Simulation summary

Within r2SCAN+D3(BJ)-ATM, the (10-10) surface of ScAg3Zn2 (P63/mmc) (3.9 Å film) is found to have an E_vac − E_F of 3.98 eV.
Within SevenNet-l3i5 (machine-learned potential), a neutral Cd interstitial (Cdᵢ) in trigonal Cd₂OS (P3m1) (36-atom supercell, referenced to the pure elements) is found to have a formation energy of 0.86 eV.
A Sb-on-Si substitution (SbSi) in monoclinic Zr₃Pd₄Ge₂Si₂ (C2/m) (1 in every 6 substituted) was studied in HSE06 (remark: doubtful: it includes the strain energy of another functional's geometry), where its energy of substitution equals 0.95 eV.
Within r2SCAN, neutral Mo on the W site (MoW) in cubic ordered W₀.₂₅Mo₀.₇₅ (Pm3̄n) (periodic cell with 32 atoms) is found to have a mean radial displacement of the defect's first coordination shell (positive outward) of 0.001 Å and a maximum host-atom displacement of 0.002 Å.
Within r2SCAN, tetragonal ScHfAs (P4/nmm) is found to have a unit-cell parameter a of 3.995 Å, a c of 7.469 Å, a crystallographic density D_x of 8.312 g/cm3, a ⟨d_NN⟩ of 2.785 Å and an average bond length from As to its 9 closest atoms of 2.863 Å.
Within rMS-RPBEl, tetragonal LaPdAgSn₂(100) surface (P4/nmm) (4.6 Å thin film) (remark: doubtful: it includes the strain energy of another functional's geometry) is found to have a surface energy σ of 0.90 J m-2.
Within PBEsol, hexagonal ScPd₂Ga (P6₃/mmc) is found to have an elastic stiffness coefficient c33 of 196.2 GPa, an elastic stiffness coefficient c44 of 31.59 GPa, a VRH Poisson's ratio of 0.372, a polycrystalline longitudinal sound velocity of 4.801 km s⁻¹, an isotropic aggregate V_S of 2.168 km s⁻¹ and a Debye temperature derived from elastic moduli of 285.1 K.
Within PBEsol, monoclinic YScTe₄ (C2/c) is found to have a DOS within ~0.4 eV of E_F of 0.378 states/eV per atom and a ΔH_mix relative to ScTe₂ (Immm) and YTe₂ (Immm) of 11.30 meV per atom.